Calculated properties

r2SCAN+rVV10//rev-vdW-DF2 predicts that the reaction Ru(dmpd)2(g) + 3/2 CH3OH(g) → Ru(s) + 7 C2H4(g) + 3/2 CO(g) (dmpd: 2,4-dimethylpentadienyl) (remark: this method missed its lab check, putting depositions too far uphill) has a ΔE$_{elec}$ of reaction of 5.38 eV, a ΔG$_{rxn}$ (200 °C, each gas at 1 bar) of 0.04 eV, a ΔG$_{rxn}$ (300 °C, each gas at 1 bar) of -0.96 eV and a ΔG$_{rxn}$ (400 °C, each gas at 1 bar) of -1.94 eV.

r2SCAN+rVV10//rev-vdW-DF2 gives the reaction Mo(PhEt)2(g) + 22 CH3CH2OH(g) → Mo(s) + 22 CH3CHO(g) + 16 CH4(g) (PhEt: ethylbenzene) (remark: this method missed its lab check, putting depositions too far uphill) a ΔE$_{elec}$ of reaction of 4.14 eV, a ΔG$_{rxn}$ (200 °C, each gas at 1 bar) of -9.74 eV, a ΔG$_{rxn}$ (300 °C, each gas at 1 bar) of -12.08 eV and a ΔG$_{rxn}$ (400 °C, each gas at 1 bar) of -14.41 eV.